Computed values

The recoil ejection of Zn from the surface of bare zinc-blende ZnS(110) (kick along the outward normal to the Zn atom, which has 3 Zn-S bonds to the surface and lies 0.56 Å below the highest atom, 1.22 nm² cell at 0 K, one trajectory after a recoil of 7.413 eV) was studied in r2SCAN molecular dynamics, where its force pulling the Zn back (at 12.76 fs) equals 1.55 eV/Å, its force pulling the Zn back (at 23.02 fs) equals 2.15 eV/Å, its force pulling the Zn back (at 36.45 fs) equals 2.71 eV/Å, its force pulling the Zn back (at 49.23 fs) equals 2.84 eV/Å, its force pulling the Zn back (at 67.81 fs) equals 2.71 eV/Å and its force pulling the Zn back (at 91.54 fs) equals 1.50 eV/Å.